First-principles data

At the DFT (r2SCAN) level, K2CeW3O12 (R-3m) shows a mean Bader basin volume (K) of 23.6 Å³, a mean Bader basin volume (Ce) of 15.8 Å³, a mean Bader basin volume (W) of 8.6 Å³ and a mean Bader basin volume (O) of 16.0 Å³.
At the DFT (r2SCAN) level, LaPtGa4 (Cmcm) shows a mean Bader basin volume (La) of 21.6 Å³, a mean Bader basin volume (Pt) of 23.2 Å³ and a mean Bader basin volume (Ga) of 17.9 Å³.
At the r2SCAN+rVV10 level, 1T-ZrTe2 shows a mean Bader basin volume (Zr) of 15.0 Å³ and a mean Bader basin volume (Te) of 38.9 Å³.
According to DFT (r2SCAN), CrBe2 (P63/mmc) has a mean Bader basin volume (Cr) of 12.8 Å³ and a mean Bader basin volume (Be) of 4.4 Å³.